## HfIrCu in Cmcm, #63
r²SCAN results
mass per unit volume: 15.02 g/cc
decomposition energy ΔE$_{d}$ (compound minus competing phases): 28 meV atom⁻¹
cohesive energy per atom: 6.49 eV atom⁻¹
density of states at the Fermi level: 0.58 per eV per atom

## scandium pyrogermanate (Sc$_{2}$Ge$_{2}$O$_{7}$) in P2$_{1}$/c, #14, (001) slab
r²SCAN results
valence band maximum below the vacuum level: 8.21 eV